a fit to the RPA's screening (on r2SCAN's bands) run on α-PbO2-type stannic oxide finished: screening wavenumber = 1.45 Å⁻¹
HSE06, on the structure from r2SCAN+U, of the electrons alone, at long wavelengths run on TaFeBiNaO₆ (R3) finished: real part of the refractive index = 2.295, birefringence δ = 0.170
r2SCAN+U run on TaTi₆AlFe₆Ca₂O₂₄ (R3̄) (remark: the magnetic order is undecided) finished: highest magnetic moment on any atom = 3.41 Bohr magnetons, saturation magnetization = 0.67 T, magnetic energy difference ΔE = E_other − EFM (lowest-energy other order) = -0.4 meV per magnetic atom
r2SCAN+U+rVV10 run on CuTeCl₅ (P4/n) finished: elastic shear modulus = 10 GPa, Young's modulus E = 25 GPa